reaction Ru(C6H6)(tmm)* → Ru(CH2C(CH)CH2)(C6H6)* + H* on Ru(0001) precovered with 7.5 CO per nm², 1.59 nm² cell, tmm: trimethylenemethane by r2SCAN+rVV10//rev-vdW-DF2 (remark: the same calculation in rev-vdW-DF2 missed its lab check on clean surfaces' barriers) => activation barrier from the adsorbed reactant 0.43 eV, energy of the transition state less that on the clean surface, both relative to the gas -0.30 eV
surface reaction SiH4* → SiH3* + H* on CoSi (100), Co/Si-terminated, carrying 1.9 Cp per nm² beforehand, slab cell with a surface area of 1.56 nm² by r2SCAN+rVV10//rev-vdW-DF2 (remark: the same calculation in rev-vdW-DF2 missed its lab check on clean surfaces' barriers; the slab's lower magnetic state isn't used) => activation barrier from the adsorbed reactant 0.19 eV, reverse activation barrier from the separately adsorbed products 0.69 eV, energy of the transition state relative to the gas-phase reactant -1.14 eV
splitting of chemisorbed CH3NHCH2CH2N(CH3)CH3 into adsorbed CH3N(CH3)CH2CH2NCH3 and a hydrogen adatom on Al-terminated NiAl(100) by RPBE//rev-vdW-DF2 => activation barrier from the adsorbed reactant 0.80 eV, energy of the transition state relative to the gas-phase reactant 0.18 eV
surface dissociation step CH3C(CH3)CH3* + * → CH3C(CH2)CH3* + H* on Hf/N-terminated HfN(100) by RPBE//rev-vdW-DF2 => activation barrier from the adsorbed reactant 1.46 eV
cleavage of adsorbed Si2H6 into 2 surface-bound SiH3 fragments on the (111) surface of iridium already carrying 3.1 acetylacetonate groups per square nanometer, 1.61 nm² cell, acac: acetylacetonate by RPBE//rev-vdW-DF2 (remark: it may split as it lands; the layer has a lower arrangement that the search missed; the layer rearranges into a higher form than its reference, and a lower one may exist; the search may have missed a lower arrangement of the layer; the path may rise further; only an estimate, as no saddle converged; the reactant is unbound in this method, so this means little) => activation barrier from the adsorbed reactant 1.56 eV
reaction Ru(tmm)* → Ru* + tmm* on Al/Ru-terminated RuAl(110), tmm: trimethylenemethane by r2SCAN+rVV10//rev-vdW-DF2 (remark: the same calculation in rev-vdW-DF2 missed its lab check; the slab's lower magnetic state isn't used) => activation barrier from the adsorbed reactant 0.96 eV
reaction Mo(CH2CHCH2)Cp(CO)2* → MoCp(CO)2* + CH2CHCH2* on Mo(111) by r2SCAN+rVV10//rev-vdW-DF2 (remark: the same calculation in rev-vdW-DF2 missed its lab check; the barrier may be far too high, as the path may not begin at the reactant's lowest pose) => activation barrier from the adsorbed reactant 1.44 eV
dissociation of adsorbed SiI3N(C(CH3)(NCH(CH3)2))(CH(CH3)2) into adsorbed iPr-amd and adsorbed SiI3 on the Ni/Si-terminated NiSi(010) surface (axes b < a < c), iPr-amd: N,N'-diisopropylacetamidinate by r2SCAN+rVV10//rev-vdW-DF2 (remark: the same calculation in rev-vdW-DF2 missed its lab check; the surface itself rearranges; a lower, chelated state may have been missed; a lower path, on which other bonds change too, may exist; only an estimate, as no saddle converged; further bonds break past the saddle) => activation barrier from the adsorbed reactant 0.55 eV
the reaction cyclo[C(CH3)CHCCHCH]* → cyclo[C(CH2)CHCCHCH]* + H* on Al-terminated D023-ZrAl3(110) by r2SCAN+rVV10//rev-vdW-DF2 (remark: the same calculation in rev-vdW-DF2 missed its lab check) => activation barrier from the adsorbed reactant 1.26 eV
the reaction Cu(P(CH3)3)(Cp)* → Cu(Cp)* + P(CH3)3* on Al-terminated θ-CuAl2(001) precovered with 3.3 (Cp) per nm², 1.83 nm² cell by RPBE//rev-vdW-DF2 (remark: the barrier may be far too high, as the path may not begin at the reactant's lowest pose; the layer rearranges into a higher form than its reference, and a lower one may exist; the search may have missed a lower arrangement of the layer; the reactant is unbound in this method, so this means little) => activation barrier from the adsorbed reactant 2.25 eV
reaction Al(Cp)* → Al* + (Cp)* on Al/Cu-terminated η2-CuAl(001) (axes b < c < a) by RPBE//rev-vdW-DF2 (remark: only an estimate, as no saddle converged) => activation barrier from the adsorbed reactant 0.43 eV, energy of the transition state relative to the gas-phase reactant -0.38 eV
ligand dissociation step Rh(hfac)(CO)2(a) → Rh(CO)2(a) + hfac(a) at the (100) face of Rh, hfac: hexafluoroacetylacetonate by rev-vdW-DF2 (remark: this method missed its lab check; the saddle has no imaginary mode on a rigid slab; the barrier may be too low, as DFT didn't follow the whole path) => activation barrier from the adsorbed reactant 0.91 eV, energy of the transition state relative to the gas-phase reactant -3.35 eV
surface reaction SiCl2OCH(CH3)2_ads → SiClOCH(CH3)2_ads + Cl_ads on C54-type TiSi2(131) terminated by both Si and Ti atoms (axis convention a < b < c) by rev-vdW-DF2 (remark: this method missed its lab check) => activation barrier from the adsorbed reactant 0.01 eV
elementary step *CH3I → *CH3 + *I on tetragonal-phase MoSi2(110) with mixed Mo/Si termination by optB88-vdW//rev-vdW-DF2 (remark: the same calculation in rev-vdW-DF2 missed its lab check) => activation barrier from the adsorbed reactant 0.64 eV, energy of the transition state relative to the gas-phase reactant -0.40 eV
splitting of chemisorbed SiBr2I2 into adsorbed SiBr2I and an iodine adatom on Si-terminated Mo5Si3(110) by optB88-vdW//rev-vdW-DF2 (remark: the same calculation in rev-vdW-DF2 missed its lab check; a much lower path may exist; DFT didn't follow the whole path) => activation barrier from the adsorbed reactant 1.56 eV, energy of the transition state relative to the gas-phase reactant -0.88 eV
Si2H6* dissociation into SiH3SiH2* and H* on Si-terminated Mo3Si(110) with 17.0 preadsorbed O atoms per nm², slab cell with a surface area of 1.35 nm² by optB88-vdW//rev-vdW-DF2 (remark: the same calculation in rev-vdW-DF2 missed its lab check on clean surfaces' barriers; the surface itself rearranges; the layer rearranges into a lower form than its reference; it may split as it lands; the layer has a lower arrangement that the search missed; the barrier may be too high, as the path starts above the reactants' lowest state; counts from the reactant's rearranged layer; the top may be too high, as its layer is in a higher form than the reactant's; the search may have missed a lower arrangement of the layer; may include a further rebuilding of the surface) => activation barrier from the adsorbed reactant 4.46 eV
splitting of chemisorbed CH3CH2CH2 into adsorbed CH3CHCH2 and a hydrogen adatom on Al-terminated Ni2Al3(10-11) by rev-vdW-DF2 (remark: this method missed its lab check) => activation barrier from the adsorbed reactant 1.05 eV